Computed values

In2Zn3Se6 (R3) was studied in r2SCAN and r2SCAN+rVV10 (remark: signs depend on the cell's orientation), where its ions' part of the Pockels coefficient (r33) equals -0.95 pm/V, its ions' part of the Pockels coefficient (r13) equals 0.92 pm/V, its ions' part of the Pockels coefficient (r51) equals 0.29 pm/V, its ions' part of the Pockels coefficient (r11) equals 0.30 pm/V, its ions' part of the Pockels coefficient (r41) equals 0.12 pm/V and its ions' part of the Pockels coefficient (r22) equals -0.10 pm/V.
Within DFT-r2SCAN, Rh3VTi4 (I4/mmm) is found to have a plasma energy of 2.4 eV, a root mean square Fermi speed of 0.32 ×10⁶ m/s, a states of both spins at Fermi level of 0.32 per eV per atom, an electron phonon coupling lambda of 0.16, a transport electron phonon coupling of 0.16 and a phonon energy below which half of the transport coupling lies of 21 meV.
Within DFT-r2SCAN, SnMgNd2O6 (P21/c) (T/K = 600) is found to have a lattice thermal conductivity of 2.6 W/(m K), an isotopically pure lattice thermal conductivity of 2.6 W/(m K), a lattice thermal conductivity in 100 nm grains of 2.1 W/(m K), a lattice thermal diffusivity of 0.86 mm²/s, an isochoric heat capacity of 3.07 MJ/(m³ K) and a heat capacity weighted anharmonic linewidth percent of frequency of 5.1.
Within HSE06 with spin–orbit coupling, n-type carriers in Cu2SiSe3 (Cmc21) is found to have a Seebeck coefficient at 900 K (doping 1e+18 per cm³) of -656 μV/K, a Seebeck coefficient at 900 K (doping 1e+19 per cm³) of -458 μV/K, a Seebeck coefficient at 900 K (doping 1e+20 per cm³) of -270 μV/K and a Seebeck coefficient at 900 K (doping 1e+21 per cm³) of -109 μV/K.